Simulation summary

tetragonal HgMgTe$_2$ (#122), wavelength: 10600 by at 10600 nm, r2SCAN carried to HSE06's gap by Miller's rule => max. d$_{eff}$ (phase-matched, λ = 10600 nm) 51.08 pm/V, phase-matched figure of merit d_eff²/n³ at 10600 nm 140.83 pm²/V², d$_{powder}$(10600 nm) 55.51 pm/V, d$_{max}$ at 10600 nm for E(2ω) ∥ E(ω) 75.84 pm/V